HfO2, tetragonal, S.G. P42/nmc, cation sites 6.25% In and 6.25% Ta, fully relaxed Hf28In2Ta2O64 supercell, one special quasi-random structure
functional: HSE
remark: not checked against measurements; the tetragonal cell is distorted, and is tetragonal only on average
smallest pseudocubic lattice constant: 5.069 angstrom
second-longest pseudocubic lattice parameter: 5.089 angstrom
longest pseudocubic lattice parameter: 5.247 angstrom

tetragonal (P42/nmc) ZrO2 with Y on 6.25% of the cation sites and compensating vacancies on 1.56% of the O sites, clamped to the polar phase's (001) plane at -3% biaxial strain, in its own lowest orientation, one quasi-random Zr30Y2O63 cell
functional: r2SCAN+rVV10
remark: not checked against measurements
smallest pseudocubic lattice constant: 4.924 angstrom
second-longest pseudocubic lattice parameter: 5.122 angstrom
longest pseudocubic lattice parameter: 5.228 angstrom

polar orthorhombic (Pca21) ZrO2 with Sc on 6.25% of the cation sites and compensating vacancies on 1.56% of the O sites, on a (111) polar-phase template at -2% epitaxial strain, in its own energetically favored orientation, one Zr30Sc2O63 quasirandom configuration
functional: GGA-PBEsol
remark: not checked against measurements
smallest pseudocubic lattice constant: 5.019 angstrom
second-longest pseudocubic lattice parameter: 5.052 angstrom
longest pseudocubic lattice parameter: 5.199 angstrom

monoclinic P21/c Hf0.5Zr0.5O2 with 6.25% cation-site Y doping and 1.56% of O sites vacant for charge compensation, on a (111) polar-phase template at +2% epitaxial strain, in its own energetically favored orientation, one Hf15Zr15Y2O63 quasirandom configuration
functional: r²SCAN
remark: not checked against measurements
smallest pseudocubic lattice constant: 4.998 angstrom
second-longest pseudocubic lattice parameter: 5.157 angstrom
longest pseudocubic lattice parameter: 5.336 angstrom

t-Hf0.5Zr0.5O2:Ca (P42/nmc) with 6.25% Ca on the cation sublattice and 3.12% charge-compensating V_O on the O sublattice, on a (001) polar-phase template at +2% epitaxial strain, in its own energetically favored orientation, one Hf15Zr15Ca2O62 quasirandom configuration
functional: GGA-PBEsol
remark: not checked against measurements; the tetragonal cell is distorted, and is tetragonal only on average
smallest pseudocubic lattice constant: 5.033 angstrom
second-longest pseudocubic lattice parameter: 5.140 angstrom
longest pseudocubic lattice parameter: 5.354 angstrom

monoclinic P21/c Hf0.5Zr0.5O2 doped with 6.25% Ti on the cation sites, on a (001) polar-phase template at +2% epitaxial strain, in its own energetically favored orientation, one Hf15Zr15Ti2O64 quasirandom configuration
functional: LDA
remark: not checked against measurements
smallest pseudocubic lattice constant: 5.072 angstrom
second-longest pseudocubic lattice parameter: 5.076 angstrom
longest pseudocubic lattice parameter: 5.289 angstrom

t-ZrO2:La (P42/nmc) with 6.25% La on the cation sublattice and 1.56% charge-compensating V_O on the O sublattice, on a (111) polar-phase template at -3% epitaxial strain, in its own energetically favored orientation, one Zr30La2O63 quasirandom configuration
functional: LDA
remark: not checked against measurements
smallest pseudocubic lattice constant: 5.047 angstrom
second-longest pseudocubic lattice parameter: 5.059 angstrom
longest pseudocubic lattice parameter: 5.140 angstrom

monoclinic (P21/c) Hf0.5Zr0.5O2 with La on 3.12% of the cation sites, Ga on 3.12% of the cation sites and compensating vacancies on 1.56% of the O sites, stress-free, one quasi-random Hf15Zr15LaGaO63 cell
functional: GGA-PBEsol
remark: not checked against measurements
smallest pseudocubic lattice constant: 5.120 angstrom
second-longest pseudocubic lattice parameter: 5.187 angstrom
longest pseudocubic lattice parameter: 5.301 angstrom

non-polar orthorhombic (Pbcn) HfO2, clamped to the polar phase's (001) plane at -1% biaxial strain, in its own lowest orientation
functional: LDA
remark: not checked against measurements
smallest pseudocubic lattice constant: 4.928 angstrom
second-longest pseudocubic lattice parameter: 5.131 angstrom
longest pseudocubic lattice parameter: 5.615 angstrom

In,Nb co-doped antipolar orthorhombic Pbca ZrO2 with 6.25% In and 6.25% Nb on the cation sites, fully relaxed Zr28In2Nb2O64 supercell, one special quasi-random structure
functional: LDA
remark: not checked against measurements
smallest pseudocubic lattice constant: 4.980 angstrom
second-longest pseudocubic lattice parameter: 5.028 angstrom
longest pseudocubic lattice parameter: 5.205 angstrom

monoclinic P21/c Hf0.5Zr0.5O2 with 3.12% cation-site Ca doping and 1.56% of O sites vacant for charge compensation, on a (001) polar-phase template at +3% epitaxial strain, in its own energetically favored orientation, one Zr16Hf15CaO63 quasirandom configuration
functional: r²SCAN
remark: not checked against measurements
smallest pseudocubic lattice constant: 5.119 angstrom
second-longest pseudocubic lattice parameter: 5.207 angstrom
longest pseudocubic lattice parameter: 5.427 angstrom

ZrO2 in the tetragonal P42/nmc phase with 18.8% tin substitution on the cation sublattice, fully relaxed Zr26Sn6O64 supercell, one special quasi-random structure
functional: r²SCAN
remark: not checked against measurements
smallest pseudocubic lattice constant: 5.098 angstrom
second-longest pseudocubic lattice parameter: 5.100 angstrom
longest pseudocubic lattice parameter: 5.288 angstrom